1. HfSHBr, sheet: PBEsol+SOC (remark: doubtful) electron affinity 4.33 eV
2. HfTa2C2 [Immm], neutral carbon interstitial, 35-atom cell, from the pure elements: r²SCAN formation enthalpy -1.60 eV
3. W2V2S5Se3 [P3m1], neutral vanadium monovacancy (next to 6 S), 36-atom cell: r²SCAN average DOS within approximately ±0.4 eV of the Fermi level 0.169 states/eV per atom, largest local magnetic moment (spin contribution) 0.978 μ_B
4. ZrNiSi2 [Cmcm], (001) slab, 5.7 Å film: r²SCAN average DOS within approximately ±0.2 eV of the Fermi level 0.616 states/eV per atom